Relaxed structures from a DFT study of Y on Hf's site next to a vacancy of O in HfO2 (Pca21)

They can include metastable forms and reference structures, such as a clean host or a free molecule. Learned potentials proposed many of the starting structures, and made any amorphous part.

A periodic cell (Hf47O95Y, charge -1), relaxed in DD-r2SCAN (21.2% exact exchange):
143
Lattice="-5.2256 -10.0338 5.043 -5.2256 5.0169 -10.086 5.2256 -5.0169 -10.086" pbc="T T T"
Hf -0.159 -1.173 -17.668
O -1.393 -4.821 -16.393
O -1.38 0.195 -16.442
O -0.704 -2.154 -15.8
Hf -2.443 -6.191 -15.13
Hf 0.168 -3.846 -15.128
Hf -2.436 -1.165 -15.14
O -3.84 -5.22 -13.872
O -1.22 -4.812 -13.863
O -3.831 -0.195 -13.87
O -1.223 0.202 -13.891
O -1.911 -7.176 -13.312
O -4.536 -2.873 -13.302
O 0.686 -2.865 -13.309
O -1.931 -2.144 -13.301
O -4.5 -7.873 -13.12
Hf -2.779 -8.872 -12.583
Hf -5.398 -6.179 -12.586
Hf -0.174 -6.184 -12.603
Hf -2.783 -3.851 -12.607
Hf 2.435 -3.853 -12.597
Hf -0.172 -1.165 -12.618
Hf -2.783 1.17 -12.602
O -4.003 -0.208 -11.352
O -1.389 0.193 -11.359
O -4 -10.233 -11.322
O -1.38 -9.847 -11.345
O -4.006 -5.215 -11.339
O 1.185 -5.205 -11.342
O 3.757 -4.887 -11.339
O -1.405 -4.822 -11.344
O -5.928 -7.159 -10.766
O -0.689 -7.172 -10.785
O -3.307 -2.867 -10.783
O 1.909 -2.852 -10.799
O -5.918 -2.165 -10.792
O -0.696 -2.154 -10.797
O -3.292 2.124 -10.765
O -3.268 -7.904 -10.709
Hf -2.451 -11.203 -10.086
Hf -5.05 -8.86 -10.098
Hf 0.174 -8.873 -10.09
Hf -2.435 -6.184 -10.071
Hf 2.785 -6.204 -10.051
Hf -5.057 -3.85 -10.074
Hf 0.172 -3.84 -10.087
Hf -2.44 -1.171 -10.091
Hf -5.049 1.156 -10.082
O -3.843 -10.232 -8.819
O -1.231 -9.829 -8.834
O -3.823 -5.208 -8.821
O 1.421 -5.195 -8.825
O -6.441 -4.827 -8.821
O -1.201 -4.824 -8.822
O -3.829 -0.217 -8.827
O -6.444 0.191 -8.826
O -1.219 0.19 -8.833
O -1.931 -12.194 -8.289
O -4.547 -7.875 -8.261
O 0.699 -7.865 -8.276
O -4.527 -2.866 -8.262
O 0.7 -2.849 -8.27
O -7.129 -2.163 -8.277
O -1.912 -2.16 -8.274
O -4.534 2.122 -8.265
O -7.153 -7.163 -8.247
O -1.916 -7.152 -8.24
O 3.313 -7.17 -8.24
Hf -0.185 -11.192 -7.569
Hf -2.795 -8.851 -7.576
Hf 2.442 -8.87 -7.559
Hf -5.397 -6.179 -7.552
Hf -0.162 -6.184 -7.551
Hf 2.439 -3.853 -7.566
Hf -2.776 -3.846 -7.558
Hf -5.393 -1.171 -7.56
Hf -0.168 -1.164 -7.565
Hf -2.786 1.165 -7.565
Hf -8.025 -3.844 -7.535
O -4.009 -10.219 -6.309
O 1.214 -10.203 -6.316
O -1.402 -9.755 -6.315
O -9.175 -5.282 -6.332
O -4 -5.207 -6.302
O 1.222 -5.205 -6.301
O -6.598 -4.805 -6.298
O -1.389 -4.813 -6.302
O -4.003 -0.197 -6.304
O -1.393 0.192 -6.303
O -0.745 -12.071 -5.822
O -8.491 -2.822 -5.784
O -3.318 -7.865 -5.747
O 1.91 -7.87 -5.744
O -5.925 -7.166 -5.742
O -0.683 -7.148 -5.727
O -3.3 -2.861 -5.745
O 1.928 -2.86 -5.728
O -0.69 -2.154 -5.75
O -5.891 -2.137 -5.732
O -3.312 2.151 -5.749
Hf -2.437 -11.179 -5.072
Y 0.076 -13.872 -4.966
Hf -5.059 -8.858 -5.043
Hf 0.161 -8.866 -5.043
Hf -7.686 -6.173 -5.043
Hf -2.442 -6.181 -5.041
Hf -5.056 -3.845 -5.036
Hf 0.173 -3.843 -5.033
Hf -2.439 -1.17 -5.034
O -3.834 -10.228 -3.779
O -1.234 -9.845 -3.783
O -3.828 -5.209 -3.784
O -6.442 -4.828 -3.784
O -1.214 -4.826 -3.782
O -3.831 -0.198 -3.78
O -1.218 0.196 -3.771
O -9.037 -5.254 -3.725
O -1.856 -12.265 -3.308
O -4.527 -7.879 -3.229
O -7.135 -7.187 -3.219
O -1.919 -7.175 -3.227
O -4.527 -2.863 -3.213
O 0.695 -2.86 -3.215
O -1.912 -2.171 -3.237
Hf -2.787 -8.866 -2.52
Hf -5.4 -6.19 -2.522
Hf -0.168 -6.19 -2.523
Hf -2.778 -3.851 -2.514
Hf -0.168 -1.165 -2.494
O -4.008 -10.229 -1.264
O -1.402 -9.842 -1.258
O -4.006 -5.226 -1.266
O -1.392 -4.841 -1.264
O -3.31 -7.881 -0.708
O -5.925 -7.175 -0.706
O -3.3 -2.891 -0.696
O -0.693 -2.185 -0.704
Hf -2.45 -11.195 0.024
Hf -5.059 -8.865 0.007
Hf -2.442 -6.192 0.006
O -3.843 -10.215 1.251
O -3.825 -5.199 1.25
O -4.531 -7.864 1.806

A periodic cell (Hf47O95Y, charge +1), relaxed in r2SCAN:
143
Lattice="-5.2462 -10.0603 5.0588 -5.2462 5.0301 -10.1176 5.2462 -5.0301 -10.1176" pbc="T T T"
Hf -0.172 -1.201 -17.666
O -1.417 -4.842 -16.441
O -1.406 0.196 -16.402
O -0.711 -2.177 -15.863
Hf -2.442 -6.207 -15.173
Hf 0.17 -3.871 -15.175
Hf -2.454 -1.18 -15.16
O -3.86 -5.24 -13.915
O -1.223 -4.82 -13.906
O -3.836 -0.19 -13.91
O -1.212 0.193 -13.891
O -1.906 -7.196 -13.366
O -4.554 -2.875 -13.367
O 0.706 -2.861 -13.361
O -1.933 -2.16 -13.332
O -4.486 -7.857 -13.2
Hf -0.169 -6.193 -12.655
Hf 2.457 -3.862 -12.681
Hf -2.786 -8.878 -12.608
Hf -5.419 -6.185 -12.617
Hf -2.792 -3.862 -12.641
Hf -0.176 -1.174 -12.64
Hf -2.791 1.174 -12.631
O -1.399 -9.866 -11.364
O -4.027 -5.224 -11.373
O 1.213 -5.197 -11.385
O -1.407 -4.827 -11.38
O 3.809 -4.847 -11.406
O -4.031 -0.2 -11.38
O -1.422 0.193 -11.364
O -4.032 -10.262 -11.337
O 2.04 -2.839 -10.863
O -3.297 -7.913 -10.751
O -5.961 -7.196 -10.83
O -0.698 -7.173 -10.835
O -3.319 -2.869 -10.826
O -5.943 -2.174 -10.844
O -0.669 -2.163 -10.817
O -3.308 2.142 -10.797
Hf 0.182 -8.85 -10.166
Hf -2.469 -11.234 -10.105
Hf -5.076 -8.883 -10.099
Hf -2.453 -6.197 -10.106
Hf 2.794 -6.206 -10.115
Hf -5.076 -3.856 -10.104
Hf 0.179 -3.864 -10.121
Hf -2.456 -1.177 -10.112
Hf -5.072 1.174 -10.11
O -1.226 -9.796 -8.862
O 1.39 -5.224 -8.853
O -1.199 -4.827 -8.854
O -3.843 -0.211 -8.851
O -6.466 0.182 -8.858
O -3.829 -10.26 -8.807
O -3.841 -5.226 -8.847
O 3.958 -4.942 -8.769
O -6.466 -4.836 -8.849
O -1.232 0.188 -8.837
O 0.786 -2.799 -8.361
O -1.872 -12.221 -8.277
O -4.533 -7.906 -8.254
O 0.7 -7.903 -8.319
O -7.163 -7.198 -8.296
O -1.939 -7.185 -8.275
O 3.323 -7.247 -8.296
O -4.542 -2.873 -8.293
O -7.17 -2.167 -8.319
O -1.909 -2.184 -8.296
O -4.555 2.143 -8.276
Hf -0.109 -11.128 -7.77
Hf -2.808 -8.883 -7.555
Hf 2.456 -8.885 -7.58
Hf -5.422 -6.187 -7.589
Hf -0.174 -6.22 -7.593
Hf -8.051 -3.851 -7.571
Hf -2.79 -3.868 -7.578
Hf 2.47 -3.891 -7.599
Hf -5.421 -1.179 -7.589
Hf -0.193 -1.177 -7.564
Hf -2.801 1.166 -7.587
O 1.161 -10.267 -6.346
O -4.09 -10.222 -6.285
O -1.394 -10.22 -6.299
O -9.198 -5.292 -6.341
O -4.017 -5.247 -6.319
O 1.222 -5.237 -6.327
O -1.393 -4.863 -6.321
O -6.636 -4.804 -6.314
O -4.034 -0.202 -6.322
O -1.413 0.194 -6.312
O 1.915 -7.914 -5.755
O -0.736 -7.286 -5.815
O -5.946 -7.169 -5.769
O -3.322 -2.88 -5.768
O -8.64 -2.76 -5.835
O 1.925 -2.848 -5.816
O -5.95 -2.166 -5.765
O -0.707 -2.183 -5.78
O -3.319 2.161 -5.754
O -3.297 -7.948 -5.72
Hf -7.71 -6.188 -5.053
Hf -2.456 -6.206 -5.056
Hf -5.077 -3.865 -5.054
Hf 0.184 -3.859 -5.059
Hf -2.457 -1.185 -5.053
Y 0.149 -13.953 -4.966
Hf -2.651 -11.167 -4.958
Hf 0.168 -8.912 -5.034
Hf -5.134 -8.847 -5.034
O -1.277 -9.856 -3.787
O -3.838 -5.225 -3.803
O -6.467 -4.835 -3.785
O -1.206 -4.845 -3.81
O -3.851 -0.209 -3.801
O -1.222 0.187 -3.798
O -3.896 -10.209 -3.734
O -9.075 -5.252 -3.733
O -1.771 -12.338 -3.47
O 0.714 -2.853 -3.253
O -4.555 -7.875 -3.22
O -7.163 -7.208 -3.226
O -1.926 -7.174 -3.224
O -4.545 -2.867 -3.232
O -1.911 -2.173 -3.248
Hf -2.803 -8.839 -2.488
Hf -5.426 -6.187 -2.518
Hf -0.156 -6.194 -2.533
Hf -2.785 -3.86 -2.547
Hf -0.159 -1.163 -2.514
O -1.422 -9.874 -1.255
O -4.014 -5.218 -1.279
O -1.388 -4.824 -1.276
O -4.042 -10.249 -1.248
O -3.329 -7.888 -0.684
O -5.936 -7.167 -0.668
O -3.318 -2.858 -0.73
O -0.688 -2.153 -0.697
Hf -2.47 -11.227 0.02
Hf -5.093 -8.89 0.009
Hf -2.419 -6.197 -0.021
O -3.839 -5.212 1.222
O -3.848 -10.225 1.265
O -4.583 -7.893 1.861

A periodic cell (Hf47O95Y, net moment 1 μB), relaxed in r2SCAN:
143
Lattice="-5.2462 -10.0603 5.0588 -5.2462 5.0301 -10.1176 5.2462 -5.0301 -10.1176" pbc="T T T"
Hf -0.173 -1.178 -17.694
O -1.412 -4.837 -16.44
O -1.403 0.201 -16.414
O -0.702 -2.167 -15.87
Hf -2.444 -6.203 -15.172
Hf 0.171 -3.862 -15.175
Hf -2.451 -1.174 -15.167
O -3.845 -5.225 -13.91
O -1.215 -4.821 -13.903
O -3.838 -0.192 -13.909
O -1.217 0.198 -13.898
O -1.911 -7.195 -13.36
O -4.551 -2.869 -13.356
O 0.699 -2.863 -13.352
O -1.931 -2.158 -13.34
O -4.503 -7.856 -13.217
Hf 2.456 -3.86 -12.664
Hf -2.799 -8.885 -12.629
Hf -5.419 -6.186 -12.628
Hf -0.171 -6.198 -12.649
Hf -2.791 -3.859 -12.642
Hf -0.174 -1.17 -12.645
Hf -2.795 1.176 -12.634
O -4.031 -10.261 -11.355
O -1.4 -9.866 -11.378
O -4.028 -5.223 -11.372
O 1.201 -5.204 -11.381
O 3.788 -4.883 -11.418
O -1.411 -4.833 -11.378
O -4.031 -0.2 -11.379
O -1.413 0.193 -11.373
O -3.298 -7.917 -10.761
O -5.951 -7.185 -10.815
O -0.696 -7.184 -10.824
O -3.318 -2.867 -10.821
O 2.004 -2.858 -10.829
O -5.942 -2.169 -10.837
O -0.678 -2.163 -10.82
O -3.31 2.144 -10.798
Hf -2.463 -11.227 -10.115
Hf -5.078 -8.882 -10.108
Hf 0.173 -8.876 -10.142
Hf -2.454 -6.201 -10.109
Hf 2.787 -6.211 -10.111
Hf -5.078 -3.856 -10.108
Hf 0.172 -3.862 -10.117
Hf -2.453 -1.173 -10.114
Hf -5.074 1.173 -10.109
O -1.229 -9.83 -8.864
O 1.38 -5.237 -8.852
O -6.465 -4.838 -8.852
O -1.213 -4.829 -8.854
O -6.465 0.184 -8.855
O -3.84 -10.258 -8.829
O -3.842 -5.226 -8.848
O 3.952 -4.912 -8.794
O -3.839 -0.205 -8.849
O -1.219 0.19 -8.846
O -1.909 -12.21 -8.277
O -4.551 -7.901 -8.269
O 0.692 -7.907 -8.303
O -7.175 -7.191 -8.289
O -1.934 -7.182 -8.275
O 3.322 -7.239 -8.294
O -4.544 -2.871 -8.293
O 0.734 -2.846 -8.319
O -7.162 -2.171 -8.317
O -1.918 -2.173 -8.296
O -4.554 2.15 -8.279
Hf -0.15 -11.181 -7.671
Hf -2.802 -8.884 -7.577
Hf 2.449 -8.893 -7.583
Hf -5.422 -6.193 -7.585
Hf -0.172 -6.21 -7.59
Hf -8.05 -3.858 -7.581
Hf -2.791 -3.864 -7.583
Hf 2.459 -3.884 -7.597
Hf -5.418 -1.177 -7.586
Hf -0.179 -1.178 -7.579
Hf -2.796 1.172 -7.586
O -9.213 -5.283 -6.355
O 1.18 -10.257 -6.325
O -4.06 -10.239 -6.306
O -1.415 -9.987 -6.327
O -4.02 -5.236 -6.321
O 1.222 -5.233 -6.322
O -6.634 -4.81 -6.318
O -1.396 -4.844 -6.323
O -4.03 -0.195 -6.322
O -1.408 0.193 -6.322
O 1.922 -7.904 -5.758
O -5.949 -7.178 -5.765
O -0.711 -7.227 -5.78
O -3.316 -2.875 -5.767
O 1.927 -2.858 -5.787
O -8.562 -2.79 -5.833
O -5.926 -2.152 -5.757
O -0.698 -2.17 -5.775
O -3.317 2.16 -5.753
O -3.31 -7.919 -5.742
Hf -5.106 -8.863 -5.051
Hf -7.722 -6.179 -5.059
Hf -2.453 -6.202 -5.059
Hf -5.077 -3.86 -5.056
Hf 0.179 -3.856 -5.057
Hf -2.454 -1.178 -5.056
Y 0.106 -13.868 -5.035
Hf -2.539 -11.182 -5.025
Hf 0.17 -8.896 -5.047
O -3.855 -10.243 -3.775
O -1.245 -9.856 -3.795
O -9.082 -5.242 -3.752
O -3.84 -5.227 -3.798
O -6.467 -4.835 -3.793
O -1.212 -4.841 -3.802
O -3.845 -0.204 -3.795
O -1.223 0.196 -3.802
O -1.85 -12.288 -3.354
O -1.917 -2.175 -3.252
O -4.554 -7.892 -3.229
O -7.168 -7.201 -3.227
O -1.927 -7.182 -3.229
O -4.546 -2.869 -3.231
O 0.703 -2.863 -3.24
Hf -2.799 -8.864 -2.512
Hf -5.426 -6.196 -2.527
Hf -0.164 -6.197 -2.531
Hf -2.789 -3.86 -2.538
Hf -0.164 -1.163 -2.518
O -4.035 -10.252 -1.268
O -1.417 -9.865 -1.26
O -4.023 -5.227 -1.271
O -1.398 -4.832 -1.27
O -3.326 -7.894 -0.698
O -5.944 -7.18 -0.688
O -3.323 -2.869 -0.719
O -0.693 -2.165 -0.699
Hf -2.463 -11.229 0.011
Hf -5.085 -8.891 0
Hf -2.436 -6.202 -0.009
O -3.851 -10.241 1.248
O -3.844 -5.23 1.251
O -4.574 -7.904 1.844

A periodic cell (Hf47O95Y, charge -1), relaxed in r2SCAN:
143
Lattice="-5.2462 -10.0603 5.0588 -5.2462 5.0301 -10.1176 5.2462 -5.0301 -10.1176" pbc="T T T"
Hf -0.158 -1.178 -17.726
O -1.388 0.196 -16.497
O -1.403 -4.831 -16.442
O -0.705 -2.16 -15.847
Hf -2.453 -6.208 -15.18
Hf 0.169 -3.857 -15.177
Hf -2.444 -1.167 -15.192
O -3.852 -5.236 -13.913
O -1.221 -4.823 -13.904
O -3.842 -0.198 -13.911
O -1.224 0.205 -13.935
O -1.921 -7.196 -13.353
O -4.556 -2.881 -13.343
O 0.687 -2.873 -13.35
O -1.94 -2.15 -13.342
O -4.521 -7.895 -13.158
Hf -0.173 -1.168 -12.661
Hf -2.79 -8.896 -12.624
Hf -5.42 -6.194 -12.626
Hf -0.175 -6.2 -12.645
Hf -2.795 -3.861 -12.649
Hf 2.444 -3.863 -12.638
Hf -2.795 1.173 -12.644
O -4.019 -10.262 -11.355
O -1.39 -9.871 -11.379
O -4.025 -5.23 -11.372
O 1.185 -5.221 -11.375
O 3.767 -4.898 -11.369
O -1.415 -4.832 -11.377
O -4.022 -0.21 -11.386
O -1.398 0.196 -11.394
O -5.95 -7.178 -10.8
O -0.69 -7.192 -10.818
O -3.318 -2.874 -10.816
O 1.919 -2.859 -10.832
O -5.94 -2.171 -10.826
O -0.697 -2.159 -10.831
O -3.303 2.13 -10.798
O -3.28 -7.924 -10.742
Hf -2.46 -11.233 -10.121
Hf -5.069 -8.883 -10.133
Hf 0.175 -8.897 -10.125
Hf -2.443 -6.2 -10.104
Hf 2.795 -6.222 -10.083
Hf -5.076 -3.86 -10.108
Hf 0.174 -3.849 -10.121
Hf -2.449 -1.174 -10.125
Hf -5.067 1.159 -10.116
O -1.232 -9.853 -8.86
O 1.435 -5.208 -8.851
O -3.839 -0.22 -8.852
O -6.465 0.194 -8.852
O -1.22 0.193 -8.859
O -3.854 -10.261 -8.845
O -3.833 -5.223 -8.846
O -6.461 -4.838 -8.847
O -1.2 -4.835 -8.847
O -1.941 -12.227 -8.314
O -4.566 -7.894 -8.287
O 0.702 -7.884 -8.303
O -7.183 -7.182 -8.271
O -1.924 -7.172 -8.265
O 3.326 -7.188 -8.264
O -4.546 -2.873 -8.287
O 0.7 -2.855 -8.296
O -7.16 -2.169 -8.302
O -1.921 -2.166 -8.3
O -4.553 2.127 -8.291
Hf -0.186 -11.222 -7.596
Hf -2.807 -8.874 -7.603
Hf 2.451 -8.894 -7.585
Hf -5.419 -6.195 -7.578
Hf -0.163 -6.201 -7.576
Hf -8.057 -3.854 -7.561
Hf -2.788 -3.856 -7.583
Hf 2.447 -3.861 -7.591
Hf -5.414 -1.174 -7.586
Hf -0.169 -1.166 -7.591
Hf -2.797 1.167 -7.591
O -4.029 -10.248 -6.327
O 1.215 -10.23 -6.335
O -1.412 -9.777 -6.333
O -9.215 -5.298 -6.349
O -4.021 -5.222 -6.32
O 1.222 -5.22 -6.319
O -6.629 -4.815 -6.316
O -1.399 -4.824 -6.319
O -4.023 -0.199 -6.321
O -1.403 0.194 -6.319
O -0.746 -12.101 -5.841
O -3.33 -7.884 -5.765
O 1.918 -7.889 -5.761
O -5.947 -7.185 -5.759
O -3.311 -2.868 -5.763
O -8.525 -2.83 -5.801
O -0.691 -2.161 -5.767
O -5.914 -2.144 -5.75
O -3.323 2.157 -5.766
O -0.684 -7.167 -5.745
O 1.938 -2.866 -5.743
Hf -2.445 -11.207 -5.092
Hf -5.078 -8.881 -5.061
Hf 0.162 -8.889 -5.062
Hf -7.716 -6.188 -5.062
Hf -2.451 -6.197 -5.059
Hf -5.076 -3.855 -5.054
Hf 0.174 -3.853 -5.051
Hf -2.448 -1.173 -5.051
Y 0.074 -13.91 -4.981
O -3.844 -10.257 -3.789
O -1.235 -9.869 -3.794
O -3.839 -5.225 -3.794
O -6.464 -4.839 -3.794
O -1.215 -4.837 -3.792
O -3.842 -0.201 -3.789
O -1.218 0.199 -3.779
O -9.07 -5.27 -3.735
O -1.863 -12.301 -3.322
O -4.547 -7.9 -3.239
O -7.166 -7.207 -3.228
O -1.928 -7.194 -3.236
O -4.547 -2.871 -3.223
O 0.695 -2.867 -3.224
O -1.922 -2.177 -3.246
Hf -2.798 -8.89 -2.531
Hf -5.423 -6.207 -2.533
Hf -0.169 -6.207 -2.533
Hf -2.79 -3.862 -2.525
Hf -0.169 -1.168 -2.502
O -4.028 -10.258 -1.266
O -1.412 -9.866 -1.261
O -4.027 -5.243 -1.269
O -1.401 -4.852 -1.266
O -3.321 -7.901 -0.709
O -5.946 -7.195 -0.708
O -3.311 -2.9 -0.698
O -0.693 -2.19 -0.704
Hf -2.46 -11.223 0.022
Hf -5.078 -8.888 0.005
Hf -2.451 -6.209 0.003
O -3.853 -10.242 1.257
O -3.835 -5.214 1.256
O -4.551 -7.883 1.813
